Simulation summary

We ran r2SCAN+rVV10 on the removal of one surface atom as SiCl(g) on Si(100)-(2×1), with one H on each dimer atom, after replacing 5.1 H per nm² by Cl (1.18 nm² cell) (remark: not checked against measurements; an upper bound) and found that its removal energy (at the easiest site found, with any ligands taken from the surface) is 6.18 eV.